When chlorine at the asymmetric Σ75 (3 -4 0)/(2 -11 10) grain boundary with 52.2° misorientation in body-centered cubic tungsten (lowest-energy decoration found, 2.66 solute atoms per nm²) is calculated with PBEsol (remark: not checked against measurements; the solute changed the boundary's structure), the segregation energy from its most stable site in bulk W (negative if bound) (mean per solute atom) is -3.36 eV.